At the DFT-PBEsol level, a Ge dopant on a C site (Ge(C)) (next to 1 Mo and 3 Si) in WMoSi3C5 [No. 160] (1/20 substitution) (remark: doubtful: the average over energy may be far from the value at the Fermi level itself, and can even change the other way) shows a density of states within about 0.4 eV of the Fermi energy of 0.388 states/eV per atom. According to DFT-r2SCAN, an Au dopant on an Ag site (Au(Ag)) in WPd2Ag [No. 123] (12.5% Au doping) has a density of states within about 0.4 eV of the Fermi energy of 0.523 states/eV per atom.